Computed values

Crystal & Case & Method & Remark & 0 K thermochemical threshold energy [eV] \\
\hline
gas-phase dissociative electron attachment e⁻ + ZnMeBr → ZnMe + Br⁻ & - & CCSD(T)//ωB97X-D3(BJ) & not checked against measurements & 0.93 \\
gas-phase dissociative electron attachment e⁻ + SiMe3(OiPr) → SiMe3 + OiPr⁻ & - & B2GP-PLYP-D3(BJ)//ωB97X-D3(BJ) & not checked against measurements & 3.34 \\
the gas-phase ion-pair formation e⁻ + Si(CH2Ph)Cl3 → Si(CH2Ph)Cl2⁺ (rearranged) + Cl⁻ + e⁻ & - & ωB97M-V//ωB97X-D3(BJ) & not checked against measurements & 7.91 \\
F-loss channel forming C$_2$H⁻ in DEA to gaseous C$_2$HF & parent molecule: fluoroacetylene & r2SCAN-D4//ωB97X-D3(BJ) & not checked against measurements & 2.67 \\
the gas-phase dissociative ionization e⁻ + tBu-amd → (CH3)2CNC(CH3)NC(CH3)3⁺ + CH3 + 2 e⁻ & parent molecule: the neutral radical of the N,N'-di-tert-butylacetamidinato ligand & ωB97M-V//ωB97X-D3(BJ) & not checked against measurements & 8.43 \\
gas-phase dissociative attachment (e + SiH$_2$(C$_2$H$_4$) → C$_2$H$_4$ + SiH$_2$⁻) & - & B2GP-PLYP-D3(BJ)//ωB97X-D3(BJ) & not checked against measurements & 0.89 \\
gas-phase dissociative electron attachment e⁻ + AlMe2(OEt) → AlMe2 + OEt⁻ & - & ωB97M-V//ωB97X-D3(BJ) & not checked against measurements & 3.47 \\
gas-phase dissociative ionization e⁻ + Se(SiMe3)F → Se(SiMe3)⁺ + F + 2 e⁻ & - & ωB97M-V//ωB97X-D3(BJ) & not checked against measurements & 11.74 \\
dissociative electron ionisation of isolated In(SiH$_3$)$_3$ (products: In(SiH$_3$)$_2$, SiH$_3$⁺, 2 e⁻) & - & r2SCAN-D4//ωB97X-D3(BJ) & not checked against measurements & 10.74 \\
gas-phase dissociative ionization e⁻ + AlMe2Cl → AlMeCl + CH3⁺ + 2 e⁻ & - & CCSD(T)//ωB97X-D3(BJ) & not checked against measurements & 13.35 \\
the gas-phase dissociative electron attachment e⁻ + MoCl(CO)4 → Mo(CO)4 + Cl⁻ & - & r2SCAN-D4//ωB97X-D3(BJ) & not checked against measurements & -0.47 \\
gas-phase ion-pair formation e⁻ + Ru(allyl)Br(CO)3 → Ru(allyl)(CO)3⁺ + Br⁻ + e⁻ & - & B2GP-PLYP-D3(BJ)//ωB97X-D3(BJ) & not checked against measurements & 6.64 \\
ZrCl(OH)⁺ formation from gas-phase ZrCl$_2$(OH) (e⁻ + ZrCl$_2$(OH) → ZrCl(OH)⁺ + Cl + 2e⁻) & - & PBE0-D3(BJ)//ωB97X-D3(BJ) & not checked against measurements & 11.99 \\
the gas-phase dissociative electron attachment e⁻ + HfF4 → HfF3 + F⁻ & - & ωB97M-V//ωB97X-D3(BJ) & not checked against measurements & 3.60 \\
gas-phase dissociative ionization e⁻ + HfMe(OMe) → HfMe + OCH3⁺ (rearranged) + 2 e⁻ & - & CCSD(T)//ωB97X-D3(BJ) & not checked against measurements & 12.43 \\
F-loss channel forming Ge(NH$_2$)⁻ in DEA to gaseous GeF(NH$_2$) & - & r2SCAN-D4//ωB97X-D3(BJ) & not checked against measurements & 5.14 \\
SiBr$_2$I⁺ formation from gas-phase SiClBr$_2$I (e⁻ + SiClBr$_2$I → SiBr$_2$I⁺ + Cl + 2e⁻) & - & B2GP-PLYP-D3(BJ)//ωB97X-D3(BJ) & not checked against measurements & 11.76 \\
dissociative electron ionisation of an isolated CH$_2$OH molecule into CH$_2$⁺, neutral OH and 2 outgoing electrons & parent molecule: hydroxymethyl radical & PBE0-D3(BJ)//ωB97X-D3(BJ) & not checked against measurements & 15.00 \\
dissociative electron capture by PbS to give Pb + S⁻ in the gas phase & - & PBE0-D3(BJ)//ωB97X-D3(BJ) & not checked against measurements; an atom's spin-orbit lowering may be too small & 1.73 \\
IrOBr⁺ formation from gas-phase IrO$_2$Br (e⁻ + IrO$_2$Br → IrOBr⁺ + O + 2e⁻) & - & B2GP-PLYP-D3(BJ)//ωB97X-D3(BJ) & not checked against measurements; spin-contaminated & 15.14 \\
gas-phase dissociative ionization e⁻ + SnH2(iPr) → SnH(iPr)⁺ + H + 2 e⁻ & - & PBE0-D3(BJ)//ωB97X-D3(BJ) & not checked against measurements & 9.49 \\
gas-phase ion-pair formation e⁻ + Nb(vinyl)Cl4 → Nb(vinyl)Cl3⁺ (rearranged) + Cl⁻ + e⁻ & - & B2GP-PLYP-D3(BJ)//ωB97X-D3(BJ) & not checked against measurements & 6.89 \\
Cl-loss channel forming CF$_2$I⁻ in DEA to gaseous CF$_2$ClI & - & CCSD(T)//ωB97X-D3(BJ) & not checked against measurements & 0.86 \\
gas-phase ion-pair formation e⁻ + ZrCpH3 → ZrH3⁺ + Cp⁻ + e⁻ & - & B2GP-PLYP-D3(BJ)//ωB97X-D3(BJ) & not checked against measurements & 10.46 \\
the gas-phase dissociative ionization e⁻ + Ru(cod) → Ru + cod⁺ + 2 e⁻ & cod: 1,5-cyclooctadiene & ωB97M-V//ωB97X-D3(BJ) & not checked against measurements; an atom's spin-orbit lowering may be too small & 11.43 \\
electron-induced ion-pair dissociation of gaseous Ir(CO)$_2$(NO) into NO⁺ and Ir(CO)$_2$⁻ & - & r2SCAN-D4//ωB97X-D3(BJ) & not checked against measurements & 9.92 \\
gas-phase dissociative electron attachment e⁻ + AlCl(SMe) → Al(SMe) + Cl⁻ & - & r2SCAN-D4//ωB97X-D3(BJ) & not checked against measurements & 0.09 \\
gas-phase dissociative ionization e⁻ + InH2(OSiMe3) → InH2⁺ + OSiMe3 + 2 e⁻ & - & r2SCAN-D4//ωB97X-D3(BJ) & not checked against measurements & 10.71 \\
the gas-phase dissociative electron attachment e⁻ + RhCp(CO) → Rh(CO) + Cp⁻ & - & PBE0-D3(BJ)//ωB97X-D3(BJ) & not checked against measurements; a ground state's spin is unsure & 1.18 \\
gas-phase ion-pair formation e⁻ + BCl3(NHMe2) → BCl3⁻ + HNMe2⁺ + e⁻ & - & CCSD(T)//ωB97X-D3(BJ) & not checked against measurements & 9.22 \\
gas-phase dissociative electron attachment e⁻ + GaMe2(nBu) → GaMe(nBu)⁻ + CH3 & - & B2GP-PLYP-D3(BJ)//ωB97X-D3(BJ) & not checked against measurements & 2.17 \\
the gas-phase dissociative ionization e⁻ + SiH2ClI → SiH2I + Cl⁺ + 2 e⁻ & - & CCSD(T)//ωB97X-D3(BJ) & not checked against measurements & 17.46 \\